Simulation summary

DFT (PBEsol) gives LaLuO<sub>3</sub> [P3m1, trigonal] (-1.5% uniaxial strain along [11-20]) a V/N of 14 A^3/atom.
r2SCAN meta-GGA predicts that K<sub>2</sub>PdBr<sub>3</sub>Cl [Amm2, orthorhombic] has a V/N of 33 A^3/atom.
DFT (PBEsol) predicts that CuAg<sub>3</sub>Si<sub>2</sub>Se<sub>6</sub> [P1, triclinic] (at 4 GPa) has a V/N of 21 A^3/atom.
LDA+U predicts that Ba<sub>2</sub>TiSnO<sub>6</sub> [Pmm2, orthorhombic] (remark: doubtful) has a V/N of 13 A^3/atom.
DFT (PBEsol) gives ordered ZnSe<sub>0.2</sub>Te<sub>0.8</sub> [Cm, monoclinic] (+3% uniaxial strain along [001]) a V/N of 27 A^3/atom.
DFT (PBEsol) predicts that PbSn<sub>4</sub>Se<sub>5</sub> [I4/m, tetragonal] has a V/N of 27 A^3/atom.
DFT (PBEsol) gives ScPd<sub>2</sub>Sb [P6<sub>3</sub>/mmc, hexagonal] a V/N of 18 A^3/atom.
HSE06+D3(BJ) gives TiSnTaS6 [R3] (+1.6% biaxial strain in the (0001) plane) a V/N of 20 A^3/atom.
r2SCAN meta-GGA predicts that Ca<sub>3</sub>FeRuO<sub>8</sub> [R3m, rhombohedral] has a V/N of 13 A^3/atom.
DFT (PBEsol) predicts that D03 Fe<sub>3</sub>Al (-1.2% uniaxial strain along [111]) has a V/N of 11 A^3/atom.
PET-OMat-S (machine-learned potential) predicts that VMnFeGa [F-43m, cubic] (+3.6% uniaxial strain along [111]) has a V/N of 12 A^3/atom.
r2SCAN meta-GGA gives Al7P4Sb3 [R3] (-3% biaxial strain in the (11-20) plane) a V/N of 23 A^3/atom.